Calculated properties

orthorhombic Ca2SnO4 (dicalcium stannate) (space group Pbam, no. 55), Mo-on-Ca substitution, 1 in 8
functional: DFT-r2SCAN
remark: doubtful: the result may have an error that comes from the set-up or the analysis
average nearest-neighbor distance at the 7-coordinate dopant site: 2.332 Å